{"formula": "PtPd5Ag4(110)", "sg": "P4/mmm", "case": "7.9 Å film", "xc": "MACE-MPA-0 (machine-learned potential)", "surface energy [J m⁻²]": 1.2}
{"formula": "ordered SrCuSi0.75Ge1.25", "sg": "Cm", "xc": "r2SCAN", "DOS near E_F (about ±0.4 eV) [states/eV per atom]": 0.295}
{"formula": "Pt4Ni3Al2", "sg": "C2/m", "xc": "r²SCAN+rVV10", "DOS near E_F (about ±0.4 eV) [states/eV per atom]": 0.967}
{"formula": "ScSnTe(101)", "sg": "P4/nmm", "case": "11.1 Å film", "xc": "HSE06", "remark": "doubtful: it includes the strain energy of another functional's geometry", "surface energy [J m⁻²]": 0.6}
{"formula": "TlSe-type InGaSe2", "sg": "I4/mcm", "case": "neutral He interstitial, 32-atom cell, from the pure elements", "xc": "HSE06", "remark": "doubtful: it includes the strain energy of another functional's geometry", "formation enthalpy [eV]": 0.8}
{"formula": "MgRh2Al", "sg": "Fm-3m", "xc": "MS-PBEl", "DOS near E_F (about ±0.4 eV) [states/eV per atom]": 0.289}
{"formula": "BaSrInGaO5", "sg": "Cm", "xc": "PBEsol", "heat of formation [eV/atom]": -2.3}
{"formula": "Mg14CrGa", "sg": "P-6m2", "case": "neutral Cr-on-Mg antisite (next to 1 Cr, 1 Ga and 10 Mg), 32-atom cell", "xc": "LDA", "remark": "doubtful: the run may have ended in a false, metastable or unconverged electronic or spin state", "DOS near E_F (about ±0.4 eV) [states/eV per atom]": 0.763, "total spin magnetic moment of the cell [Bohr magnetons]": 0.000, "maximum spin magnetic moment on a single atom [Bohr magnetons]": 0.000}
{"formula": "Mg4AlNbO8", "sg": "F-43m", "case": "neutral Al vacancy, 56-atom cell", "xc": "r²SCAN+rVV10", "total spin magnetic moment of the cell [Bohr magnetons]": 3, "maximum spin magnetic moment on a single atom [Bohr magnetons]": 0.610}
{"formula": "Zr5Te6", "sg": "P-3m1", "case": "Na substituting for Zr (site 1 of 4), 1 in 15", "xc": "PBEsol", "substitution energy [eV]": 1.7}
{"formula": "ZnSe(11-20)", "sg": "R3m", "case": "6.0 Å film", "experiment": "bulk ZnSe (phase not stated): band gap 2.81 eV (0 K value from Varshni fit)", "xc": "HSE06", "calculated energy band gap [eV]": 3.2}
{"formula": "Ca8Bi5S", "sg": "I-4", "xc": "PBEsol", "DOS near E_F (about ±0.4 eV) [states/eV per atom]": 0.411}
{"formula": "CdI2-type CaI2", "sg": "P-3m1", "xc": "r²SCAN+D3(BJ)-ATM", "electron band mass [m_e]": 0.75}
{"formula": "ordered In0.5Al0.5Sb0.5As0.5(11-20)", "sg": "P3m1", "case": "8.6 Å film", "xc": "GW (G0W0@r²SCAN)", "calculated energy band gap [eV]": 2.3}
{"formula": "Ge4Si11C", "sg": "Cm", "case": "neutral vacancy on the Ge sublattice (site 2 of 4), 32-atom cell", "xc": "r2SCAN", "DOS near E_F (about ±0.4 eV) [states/eV per atom]": 0.150}
{"formula": "Ni2Zn2Ge(10-10)", "sg": "P-3m1", "case": "13.6 Å film", "xc": "HSE06", "remark": "doubtful: it includes the strain energy of another functional's geometry", "surface energy [J m⁻²]": 1.6}